Calculated properties

| Crystal | Space group | System | Method | Nearest-neighbor Li-O distance (charge state -2) [angstrom] | Displacement of Li from the lattice site in charge state -2 [angstrom] |
|---|---|---|---|---|---|
| YAG (yttrium aluminum garnet) | Ia-3d, no. 230 | Li dopant on an Y site | DD-RSH-CAM | 2.32 | 0.03 |